First-principles data

HSE06 ΔSCF on r²SCAN+rVV10 geometries run on H-covered Si(100)-p(2×1) with all dimers doubly occupied (one H per dimer Si), N atom (in C4H12NSi; bonded to 2 C and Si) of the adsorbed product of the step Si-H* + SiH2(NEt2)2 → Si-SiH2(NEt2)* + HNEt2, areal coverage of 0.85 per square nanometer (remark: its lab check passed, but had no case like this; the product may have lower forms) finished: EB(N 1s) (adsorbate-free surface E_vac = 0, calibrated to one experimental line) = 402.79 eV